Simulation summary

r2SCAN+U predicts that CuCdO₂ (I4₁/a) (remark: the magnetic order is undecided) has a largest atomic moment of 0.67 μB, a magnetisation of 0.00 T and a lead of parallel spins over the best other order of -0.4 meV per magnetic atom.
r²SCAN predicts that Ta₃Pt₄C (P6₃/m) (remark: the magnetic order is undecided) has a largest atomic moment of 0.14 μB, a magnetisation of 0.12 T and a size of the spin polarisation at Fermi level of 4 %.
r2SCAN+U gives LaCoInO₅ (Pbam) a largest atomic moment of 1.04 μB, a magnetisation of 0.00 T and a lead of parallel spins over the best other order of -11 meV per magnetic atom.
r2SCAN+rVV10 gives GeV2Se5 (R-3m) a density of 5.46 g/cm³, an energy above competing phases of 148 meV/atom, a cohesive energy of 4.03 eV/atom and a states at Fermi level of 0.21 per eV per atom.